Task: estimate the GGA-PBE result for KPbLuF6 (P-6).
Answer: heat of formation -3.18 eV/atom